First-principles data

According to r2SCAN+rVV10//rev-vdW-DF2, the reaction Ru(EtCp)(dmpd)(g) + 7 N2H4(g) → Ru(s) + 14 HCN(g) + 17 H2(g) (dmpd: 2,4-dimethylpentadienyl) (remark: this method missed its lab check, putting depositions too far uphill) has a ΔE_elec of reaction of 20.06 eV, a Gibbs reaction energy at 200 °C, all gases at 1 bar each of 0.01 eV, a Gibbs reaction energy at 300 °C, all gases at 1 bar each of -3.21 eV and a Gibbs reaction energy at 400 °C, all gases at 1 bar each of -6.48 eV.

At the rev-vdW-DF2 level, the reaction 2 AlH3(N(CH3)3)(g) + MoI4(g) → Mo(s) + 2 AlHI2(g) + 2 N(CH3)3(g) + 2 H2(g) (remark: this method missed its lab check, putting depositions too far uphill) shows a ΔE_elec of reaction of -1.87 eV, a Gibbs reaction energy at 200 °C, all gases at 1 bar each of -3.93 eV, a Gibbs reaction energy at 300 °C, all gases at 1 bar each of -4.32 eV and a Gibbs reaction energy at 400 °C, all gases at 1 bar each of -4.71 eV.

At the optB88-vdW//rev-vdW-DF2 level, the reaction Ir(EtCp)(CO)2(g) + 1/4 O2(g) → Ir(s) + cyclo[C(CHCH3)CHCHCHCH](g) + 2 CO(g) + 1/2 H2O(g) (remark: this method missed its lab check, putting depositions too far uphill) shows a ΔE_elec of reaction of 1.09 eV, a Gibbs reaction energy at 200 °C, all gases at 1 bar each of -0.72 eV, a Gibbs reaction energy at 300 °C, all gases at 1 bar each of -1.06 eV and a Gibbs reaction energy at 400 °C, all gases at 1 bar each of -1.40 eV.

According to r2SCAN+rVV10//rev-vdW-DF2, the reaction Rh(acac)3(g) + 1/2 (CH3)3CNH2(g) → Rh(s) + 3 Hacac(g) + 1/2 CH3CCH(g) + 1/2 HCN(g) (Hacac: acetylacetone (enol), acac: acetylacetonate) (remark: this method missed its lab check, putting depositions too far uphill) has a ΔE_elec of reaction of 2.41 eV, a Gibbs reaction energy at 200 °C, all gases at 1 bar each of -0.05 eV, a Gibbs reaction energy at 300 °C, all gases at 1 bar each of -0.50 eV and a Gibbs reaction energy at 400 °C, all gases at 1 bar each of -0.95 eV.